Calculated properties

r2SCAN on HSE06 geometries run on β-silicon nitride (P63/m), O_N-C_Si complex, charge 0, spin 1/2, on the N site with 3 Si at a mean 1.73 Å, about Cs symmetry, nucleus: Si with 4 N at 1.73 to 1.74 Å, 4.68 Å from the atom with the most spin, mean of 2 alike (remark: the isotropic part lacks core polarization) finished: isotropic ²⁹Si hyperfine coupling a = -5.15 MHz, axial ²⁹Si hyperfine coupling b (A∥ = a + 2b) = 0.13 MHz
PBEsol on HSE06 geometries run on silicon-I, Ru_i, charge 0, spin 1, about Td symmetry, nucleus: Si with 4 Si at 2.35 to 2.36 Å, 4.73 Å from the atom with the most spin, mean of 4 alike (remark: the isotropic part lacks core polarization) finished: isotropic ²⁹Si hyperfine coupling a = 0.98 MHz, axial ²⁹Si hyperfine coupling b (A∥ = a + 2b) = -0.09 MHz
hybrid DFT (HSE06) run on alpha-quartz silicon dioxide (P3221), Y_Si, charge +1, spin 1, about C1 symmetry, nucleus: Si with 4 O at 1.59 to 1.67 Å, 3.94 Å from the atom with the most spin (remark: a lower, rearranged state exists; the isotropic part lacks core polarization) finished: isotropic ²⁹Si hyperfine coupling a = 19.1 MHz, axial ²⁹Si hyperfine coupling b (A∥ = a + 2b) = -0.61 MHz
PBEsol on HSE06 geometries run on 4H-silicon carbide, C_i, 4H polytype, charge -1, spin 1/2, about Cs symmetry, nucleus: Si with 4 C at 1.78 to 1.90 Å, 2.53 Å from the atom with the most spin, mean of 2 alike (remark: the isotropic part lacks core polarization) finished: isotropic ²⁹Si hyperfine coupling a = -106 MHz, axial ²⁹Si hyperfine coupling b (A∥ = a + 2b) = -7.26 MHz